Computed values

When electron carriers in SnPtS$_4$ in P2/m, no. 10 is calculated with HSE06+SOC, the Seebeck coefficient at 300 K (doping 1e+18 per cm³) is -558 μV/K, the Seebeck coefficient at 300 K (doping 1e+19 per cm³) is -362 μV/K, the Seebeck coefficient at 300 K (doping 1e+20 per cm³) is -183 μV/K and the Seebeck coefficient at 300 K (doping 1e+21 per cm³) is -78 μV/K.
We ran r2SCAN and r2SCAN+rVV10 on CdCN$_3$H$_6$Br$_3$ in C2/c, no. 15 and found that its electronic permittivity is 3.08, its refractive index is 1.76, its birefringence is 0.128, its reflectance below the gap is 0.075, its electronic polarisability is 20.4 Å³ per formula unit and its highest polar longitudinal frequency is 3650 cm-1.
We ran r2SCAN on CoWP$_2$ in P6$_3$/mmc, no. 194 and found that its mean linear thermal expansion (100 K) is 2.7 ppm/K, its mean linear thermal expansion (200 K) is 5.5 ppm/K, its mean linear thermal expansion (300 K) is 6.5 ppm/K, its mean linear thermal expansion (400 K) is 7.0 ppm/K, its mean linear thermal expansion (500 K) is 7.3 ppm/K and its mean linear thermal expansion (700 K) is 7.5 ppm/K.
We ran r2SCAN+U on Mn$_3$TeO$_6$ in R$\bar{3}$, no. 148 and found that its highest phonon frequency is 714 cm-1, its highest longitudinal phonon frequency at gamma is 711 cm-1, its mean phonon frequency is 339 cm-1, its Debye temperature of the mean phonon frequency is 651 K, its widest phonon gap is 94 cm-1 and its zero point energy is 63.1 meV/atom.
When electrons in Ca5Al2Sb6 in Pbam is calculated with HSE06+SOC, the Seebeck coefficient at 300 K (doping 1e+18 per cm³) is -472 μV/K, the Seebeck coefficient at 300 K (doping 1e+19 per cm³) is -277 μV/K, the Seebeck coefficient at 300 K (doping 1e+20 per cm³) is -100 μV/K and the Seebeck coefficient at 300 K (doping 1e+21 per cm³) is -10 μV/K.
When La$_4$N$_2$S$_3$ in Pnnm, no. 58 is calculated with r2SCAN, the rms displacement along one axis at 298 K (La) is 0.083 Å, the rms displacement along one axis at 298 K (N) is 0.092 Å and the rms displacement along one axis at 298 K (S) is 0.104 Å.
We ran r2SCAN on SnZnTeO$_6$ in P321, no. 150 (at 600 K) and found that its frequency below which heat is carried in 100 nm grains (50%) is 65 cm-1 and its frequency below which heat is carried in 100 nm grains (90%) is 222 cm-1.
When Ca$_5$P$_3$H in P6$_3$/mcm, no. 193 is calculated with HSE06, the electronic permittivity is 7.48, the refractive index is 2.73, the birefringence is 0.121, the reflectance below the gap is 0.216 and the electronic polarisability is 31.5 Å³ per formula unit.